{"compound": "initially adsorbate-free Si(111)-(2×2) with adatoms and rest atoms, bearing 2.0 adsorbed HF per nm²", "system": "removal of one surface atom as SiF(g), surface unit cell of 1.53 nm²", "method": "HSE06//r²SCAN+rVV10", "remark": "not checked against measurements; a rebuilt layer, which a real surface needn't reach; an upper bound", "energy required for removal at the least strongly held site found, any ligands being taken from the surface [eV]": 4.62}
{"compound": "VN", "space_group": "P-6m2", "system": "dissolved La, rich limits set by the pure elements or spontaneous vacancies, ignoring other compounds", "method": "DFT-r2SCAN", "remark": "this method missed its lab check; this route is in doubt", "equilibrium activation energy for diffusion by the V vacancy mechanism, relative to its most stable site (V-rich limit) [eV]": 5.72, "equilibrium Ea for V-vacancy-assisted diffusion from the ground-state site, N-rich [eV]": 3.01}
{"compound": "gaseous SiCpMe2", "system": "name: (cyclopentadienyl)dimethylsilicon", "method": "binary-encounter-Bethe (BEB) theory on G0W0 levels//ωB97X-D3(BJ)", "remark": "this method missed its lab check", "maximum total electron-impact ionization cross section [Å²]": 22.8}
{"compound": "amorphous In-Ga-O with In:Ga = 2:1", "system": "O atom (bonded to 3 In and 1 Ga at 2.09 to 2.29 Å), non-defective cell, melt-quench realization 4", "method": "HSE06 on r²SCAN geometries", "remark": "such values missed their lab check; a learned potential made the glass", "NQCC C_Q for ¹⁷O [MHz]": 2.89}
{"compound": "4H-SiC(0001) with each top-layer Si atom saturated by one H", "system": "one impact of a neutral 25 eV Ar atom, incident along the surface normal, aim point 0.1 Å from the topmost Si, trajectory 0.10 Å from H (1.5 Å above the top) and 0.10 Å from a top Si, T = 0 K", "method": "RPBE on r²SCAN geometries", "remark": "not checked against measurements; one trajectory, not a mean", "E_final − E_initial (relaxed slab + outgoing species at rest vs. untouched slab + free projectile) [eV]": 3.72}
{"compound": "CoSi2", "space_group": "Fm-3m", "system": "interstitial He, most stable site, He next to 8 Si and 6 Co, He taken from He gas", "method": "r²SCAN+rVV10 on rescaled r²SCAN geometries", "remark": "not checked against measurements", "dissolution energy neglecting zero-point vibrations [eV]": 2.01, "heat of solution with the ZPE correction calculated in r2SCAN [eV]": 2.14}
{"compound": "bulk LaCl3", "space_group": "P63/m", "system": "etch reaction LaCl3(s) + DME(g) → LaCl3(DME)(g) (DME = 1,2-dimethoxyethane)", "method": "ωB97M-V//r²SCAN+rVV10", "remark": "only r2SCAN+rVV10 has a lab check's verdict", "overall reaction energy per removed atom [eV]": 1.83}
{"compound": "amorphous Ga-Zn-O with Ga:Zn = 1:2", "system": "O atom (bonded to 2 Ga and 2 Zn; 2.69 Å from the defect) at an O vacancy (charge +2; the missing O was bonded to 1 Ga and 3 Zn; nearest metals Zn at 2.1 Å, Ga at 2.3 Å, Zn at 2.5 Å, Zn at 2.7 Å and Zn at 2.9 Å)", "method": "DFT-r2SCAN", "remark": "not checked against measurements; a learned potential made the glass; includes a lasting rearrangement of the glass; without the cell's charged background, about 0.2 eV higher per unit of positive charge; with the core hole its sign may differ", "initial-state O 1s binding energy relative to the average for oxygen in the defect-free film [eV]": 1.16, "O 1s binding energy shift in the initial-state approximation, relative to the same atom without the defect [eV]": 0.34}